First-principles data

When a dilute Er impurity in Mo<sub>2</sub>C (space group Pbcn) is calculated with r2SCAN, the solution energy of Er on the Mo site is -0.03 eV, the ΔH<sub>sol</sub>(Er on Mo site) at saturation is 1.19 eV and the Er_Mo defect relaxation volume ΔV<sub>rel</sub> is 7.5 Å^3.